First-principles data

We ran r2SCAN on K3NiO2 (P41212, tetragonal) and found that its average volume of potassium atoms by Bader partitioning is 20.8 Å3, its average volume of nickel atoms by Bader partitioning is 25.8 Å3 and its average volume of oxygen atoms by Bader partitioning is 18.2 Å3. We ran r2SCAN+rVV10 on C32H30N4O10 (P-1, triclinic) and found that its volume is 9.2 Å3/atom.